First-principles data

Calculations on the reaction O-H* + HfCp2Cl2 → O-Hf(C5H5)2Cl* + HCl (HfCp2Cl2 = dichlorobis(cyclopentadienyl)hafnium) on Cu2O(100) with 5.6 bridging OH per nm² (a model of copper's native oxide) (1.43 nm² cell) with rev-vdW-DF2//r²SCAN+rVV10 (remark: r2SCAN+rVV10 missed its lab check on barriers) yield a reaction barrier from the adsorbed state of 0.62 eV and an apparent activation energy relative to the separated reactants of -0.32 eV.
With r²SCAN+rVV10, we obtain for the reaction AlHMe2 → AlMe2* + H* (AlHMe2 = hydridodimethylaluminium) on TiN (100), bare (in-plane cell area 1.16 nm²) (remark: this method missed its lab check on barriers) a reaction barrier from the adsorbed state of 1.86 eV and an apparent activation energy relative to the separated reactants of -0.72 eV.
Calculations on the reaction C3H8(g) → CH(CH3)2* + H* (dissociative adsorption) at two neighbouring atoms of a step's edge (bare C and bare C) on otherwise H-passivated 4H-SiC(0001) surface with bilayer-high steps (in-plane supercell area 2.62 nm²) with r²SCAN+rVV10 (remark: this method missed its lab check on barriers; a spin crossing wasn't calculated) yield an energy barrier measured from the adsorbed state of 0.58 eV, a TS energy vs. separated reactants of 0.32 eV, a barrier for the reverse reaction of 2.31 eV and an overall energy barrier (largest rise from any state to a later one) of 0.58 eV.
With HSE06-D3(BJ)//r²SCAN+rVV10, we obtain for the etch step F2(g) → F (on a further Si) + F (on its neighbour Si and a further Si), with the surface's Si-Si parted (the first reaction of F2 near the Si-Si back bond of (*Si)2SiF2; once the site has reacted with 1 F2) on Si(111) with every top Si atom bearing a single F (1.15 nm² slab cell) (remark: r2SCAN+rVV10 missed its lab check on barriers; a lower path may exist; an adsorbed atom starts beneath the surface; another bond may react more easily) an energy barrier from the adsorbed state of 0.37 eV, an E<sub>TS</sub> relative to the separated reactants of 0.33 eV, a reverse activation barrier, E<sub>a</sub>,rev of 5.66 eV and an overall barrier (largest rise from any state to a later one) of 0.37 eV.
With RPBE//r²SCAN+rVV10, we obtain for the etch step PF3(g) → F (on 2 Hf) + PF2 (on 1 Hf and 1 O) (PF3 breaking its P-F bond) on clean (001) facet of m-HfO<sub>2</sub> (1.06 nm² slab cell) (remark: not checked against measurements; the surface is metastable, as it has a lower form) an energy barrier from the adsorbed state of 0.15 eV, an E<sub>TS</sub> relative to the separated reactants of 0.30 eV, a reverse activation barrier, E<sub>a</sub>,rev of 2.19 eV and an overall barrier (largest rise from any state to a later one) of 0.30 eV.
With HSE06-D3(BJ)//r²SCAN+rVV10, we obtain for the reaction GeH4(g) → GeH3* + H* (dissociative adsorption; GeH3 goes to the Ge atom and H to the Si atom) at the two atoms of one dimer (bare Si and bare Ge) on otherwise H-saturated Si(001)(2×1) (in-plane supercell area 2.36 nm²) (remark: r2SCAN+rVV10 missed its lab check on barriers) an energy barrier measured from the adsorbed state of 0.38 eV, a TS energy vs. separated reactants of -0.09 eV and a barrier for the reverse reaction of 2.25 eV.
Calculations on the reaction N-H* + Hf(NO3)4 → N-Hf(NO3)3* + HNO3 on β-Si<sub>3</sub>N<sub>4</sub>(0001) surface terminated with 6.0 OH nm⁻² and 6.0 NH nm⁻² (in-plane cell area 1.50 nm²) with HSE06-D3(BJ)//r²SCAN+rVV10 (remark: r2SCAN+rVV10 missed its lab check on barriers; includes a surface proton's move; other bonds change too; the slab has a lower form) yield a reaction barrier from the adsorbed state of 2.38 eV.
With HSE06-D3(BJ)//r²SCAN+rVV10 with a CCSD(T) cluster correction, we obtain for the etch step (*O)3Si(CH3) + HF(g) + H2O(g) → (*O)2SiF(CH3) + *OH + H2O(g) (HF breaking the Si-O back bond, with H2O as the proton's relay) on OH-terminated SiO<sub>2</sub>(101) (α-cristobalite, single silanols, 4.9 OH nm⁻²) (A<sub>cell</sub> = 1.63 nm²) (remark: r2SCAN+rVV10 missed its lab check on barriers) an activation energy E<sub>a</sub> with respect to the adsorbed reactant state of 1.61 eV, an E<sub>TS</sub> (relative to separated reactants) of 0.42 eV and a ΔE‡_rev (from an intermediate) of 0.11 eV.
Calculations on the reaction Mo(MeCp)(CO)2(NO) → Mo(MeCp)(CO)(NO)* + CO (Mo(MeCp)(CO)2(NO) = dicarbonyl(methylcyclopentadienyl)(nitrosyl)molybdenum) on amorphous Al2O3 with 7.2 OH per nm² (1.11 nm² cell) with HSE06-D3(BJ)//r²SCAN+rVV10 (remark: r2SCAN+rVV10 missed its lab check on barriers; one patch of a glass that a learned potential made; the slab has a lower form) yield a reaction barrier from the adsorbed state of 1.31 eV and an apparent activation energy relative to the separated reactants of 0.13 eV.
With rev-vdW-DF2//r²SCAN+rVV10, we obtain for the reaction H* + H* → H2(g) (recombinative desorption) at neighbouring atoms of two dimers in one row (Si-H and Ge-H) on H-covered Si0.75Ge0.25(001)-2×1, strained to the lattice of Si (−1.0%) (2.36 nm² cell) (remark: r2SCAN+rVV10 missed its lab check on barriers; one random arrangement of the alloy) an E<sub>a</sub> of 1.74 eV, a ΔE‡_rev (adsorbed products) of -0.09 eV and an overall reaction barrier, maximum energy rise from any state to a subsequent state, including product desorption of 1.91 eV.
Calculations on the reaction H* + H* → H2(g) (recombinative desorption) at two bonded surface atoms (Ga-H and As-H) on otherwise clean GaAs(111)A-2×2 (in-plane supercell area 1.66 nm²) with ωB97M-V//r²SCAN+rVV10 (remark: r2SCAN+rVV10 missed its lab check on barriers; a higher saddle may lie on the way) yield an E<sub>a</sub> of 1.58 eV and a ΔE‡_rev (adsorbed products) of 1.72 eV.
With ωB97M-V//r²SCAN+rVV10, we obtain for the reaction N-H* + MoO2Br2 → N-MoOBr2(OH)* on AlN(0001), with NH2 on three in four of the top Al atoms and NH3 on the rest (1.00 nm² cell) (remark: r2SCAN+rVV10 missed its lab check on barriers; a lower path may exist; a proton moves first, over the path's highest saddle; includes a surface proton's move; other bonds change too; the polar slab has an unscreened field) a reaction barrier from the adsorbed state of 0.19 eV.
With r²SCAN+rVV10, we obtain for the reaction CH3(g) + H* → CH4(g) (abstraction by a radical) at a surface N adatom on H-covered GaN(0001) surface with (2×2) periodicity and N adatoms (in-plane supercell area 1.05 nm²) (remark: this method missed its lab check on barriers; a higher saddle may lie on the way; an electron probably moves on adsorption; the barrier may be largely the molecule's release from another site; the surface has already gained unpaired spins) an energy barrier measured from the adsorbed state of 1.35 eV.
Calculations on the reaction C2F3O* → CF3* + CO* at a full inhibitor layer of CF3COOH (bound by CF3COOH → C2OF3* + O* + ½ H2; 3.9 per nm²) on clean Mo(110) (in-plane cell area 1.54 nm²) with rev-vdW-DF2//r²SCAN+rVV10 (remark: r2SCAN+rVV10 missed its lab check on layers' densities and losses) yield an E<sub>a</sub> of 1.80 eV.
Calculations on the reaction pyrrole → NC4H4* + H* (by N-H scission) on clean W(110) (in-plane cell area 1.13 nm²) with r²SCAN+rVV10 (remark: this method missed its lab check on barriers) yield a reaction barrier from the adsorbed state of 0.97 eV and an apparent activation energy relative to the separated reactants of -1.78 eV.
With HSE06-D3(BJ)//r²SCAN+rVV10, we obtain for the reaction Te (adatom) + Si (top layer) → Te (top layer) + Si (adatom) (an adatom's exchange into the top layer) on clean Si(001)-(2×1) under −3.0% biaxial strain (in-plane supercell area 2.22 nm²) (remark: not checked against measurements) an E<sub>a</sub> of 1.78 eV and a barrier for the reverse reaction of 0.80 eV.
With ωB97M-V//r²SCAN+rVV10, we obtain for the reaction C3H9Si* + H2 → C3H10Si + H* at a full inhibitor layer of (dimethylamino)trimethylsilane (bound by SiMe3(NMe2) + H* → SiC3H9* + C2H7N; 3.4 per nm²) on amorphous TiO2 with 4.1 OH per nm² (1.46 nm² cell) (remark: r2SCAN+rVV10 missed its lab check on layers' densities and losses; one patch of a glass that a learned potential made) a reaction barrier from the adsorbed state of 2.31 eV, an apparent activation energy relative to the separated reactants of 2.18 eV, an energy of the adsorbed products relative to the separated reactants of 0.73 eV, an overall reaction energy, separated reactants to separated products of 1.15 eV and a product desorption energy of 0.42 eV.
Calculations on the etch step HF(g) → F (on 1 Ga) + H (on 1 O) (HF splitting its H-F bond, starting over Ga and O) on fluorinated β-Ga2O3(010), with 2.9 terminal F and 8.7 bridging F per nm² (A<sub>cell</sub> = 1.37 nm²) with r²SCAN+rVV10 (remark: not checked against measurements; a higher saddle may lie on the way; the surface is metastable, as it has a lower form) yield an activation energy E<sub>a</sub> with respect to the adsorbed reactant state of 1.04 eV, an E<sub>TS</sub> (relative to separated reactants) of -0.35 eV and a reverse activation barrier of 0.25 eV.